Within ωB97M-V/SMD//B3LYP-D4 with no outer waters, the uncharged aqueous species [Ru(C2H3O2)(OH)3(H2O)2] (octahedral, triplet, ligand bound by 1 carboxyl O; ligand, in any protonation state: acetate) is found to have an intrinsic atomic orbital charge on Ru of 1.65 e, an intrinsic atomic orbital charge on the acetate ligand of -0.60 e, a mean intrinsic atomic orbital charge per water ligand of 0.14 e, a mean intrinsic atomic orbital charge per hydroxide ligand of -0.44 e, an intrinsic atomic orbital charge on the most positive H of 0.444 e and a spin population on Ru of 1.60.